Computed values

## Fe4NiGa2 [R-3m, No. 166]
PBEsol+SOC results
average DOS within approximately ±0.2 eV of the Fermi level: 0.464 states/eV per atom
largest single-site spin moment (m_max): 2.185 μ_B
maximum absolute local orbital moment: 0.050 μ_B

## BaLuCuFeO5 [P4mm, No. 99], +0.75% uniaxial strain along [110]
GGA-PBEsol results
remark: not the ground state
average DOS within approximately ±0.2 eV of the Fermi level: 0.256 states/eV per atom
spin polarization P close to the Fermi level: -10.10 %
largest single-site spin moment (m_max): 3.409 μ_B
total energy per atom referenced to zero strain: 0.592 meV/atom
applied uniaxial stress (σ > 0 for tension): 2.089 GPa

## IrNi2Cu2Al5 [P4mm, No. 99]
PBEsol+SOC results
average DOS within approximately ±0.2 eV of the Fermi level: 0.272 states/eV per atom

## RhLi7 [Fm-3m, No. 225], +3.38% shear strain between [001] and [110]
LDA results
average DOS within approximately ±0.2 eV of the Fermi level: 0.401 states/eV per atom
total energy per atom referenced to zero strain: 1.082 meV/atom
shearing stress (τ): 0.701 GPa

## HfAlGe [Cmcm, No. 63], +1.5% biaxial strain in the (001) plane
vdW-DF-C09 results
average DOS within approximately ±0.2 eV of the Fermi level: 0.417 states/eV per atom

## CaIn3 [Pm-3m, No. 221], on the lattice of CaPb3
GGA-PBEsol results
remark: doubtful
average DOS within approximately ±0.2 eV of the Fermi level: 0.576 states/eV per atom
avg. Fermi velocity vF: 7.861 10⁵ m/s

## CrFe2Rh [I4/mmm, No. 139]
vdW-DF results
remark: doubtful
average DOS within approximately ±0.2 eV of the Fermi level: 1.113 states/eV per atom
avg. Fermi velocity vF: 2.925 10⁵ m/s
spin polarization P close to the Fermi level: -17.46 %
largest single-site spin moment (m_max): 2.186 μ_B

## Zr2Ti2IrCu [P4/mmm]
r²SCAN results
average DOS within approximately ±0.2 eV of the Fermi level: 0.512 states/eV per atom

## CrCoF6 [R-3, No. 148]
r²SCAN results
remark: doubtful: the run may have ended in a false, metastable or unconverged electronic or spin state
average DOS within approximately ±0.2 eV of the Fermi level: 0.640 states/eV per atom
spin polarization P close to the Fermi level: -100 %

## Sn2Si2CGe3 [Cmm2]
MS-PBEl results
average DOS within approximately ±0.2 eV of the Fermi level: 0.128 states/eV per atom

## MnNi2Al5 [I4/mmm]
PBEsol+SOC results
average DOS within approximately ±0.2 eV of the Fermi level: 0.341 states/eV per atom
largest single-site spin moment (m_max): 2.342 μ_B
maximum absolute local orbital moment: 0.014 μ_B

## Mo5Fe3 [Cmmm, No. 65]
TASK results
average DOS within approximately ±0.2 eV of the Fermi level: 0.664 states/eV per atom
spin polarization P close to the Fermi level: 21.73 %
largest single-site spin moment (m_max): 2.862 μ_B

## ordered PtGe0.5Si0.5 [P4/nmm, No. 129]
HSE results
average DOS within approximately ±0.2 eV of the Fermi level: 0.137 states/eV per atom

## rutile-type ruthenium dioxide
AM05 results
average DOS within approximately ±0.2 eV of the Fermi level: 0.604 states/eV per atom

## CoPt2Cu2Al [Fmm2, No. 42], at 12 GPa
EV93 results
average DOS within approximately ±0.2 eV of the Fermi level: 0.763 states/eV per atom
spin polarization P close to the Fermi level: -29.06 %
largest single-site spin moment (m_max): 1.294 μ_B

## TaRu3 [Pm-3m, No. 221]
r²SCAN results
average DOS within approximately ±0.2 eV of the Fermi level: 1.049 states/eV per atom
avg. Fermi velocity vF: 5.102 10⁵ m/s
G_Hill: 137.3 GPa
modulus of elasticity (Hill average): 357.3 GPa
C11: 416.6 GPa
C12: 239.8 GPa